We ran DD-PBE0 on HSE06 geometries on Ni on Ti's site in rutile TiO2 [P42/mnm] (charge +1, spin 1/2, about C1 symmetry) (remark: this charge is never the stable one; the ground state is unsure) and found that its N↑ − N↓ summed over all Ni atoms is 0.01 electrons, its N↑ − N↓ summed over all O atoms is 1.05 electrons and its N↑ − N↓ summed over all Ti atoms is -0.05 electrons.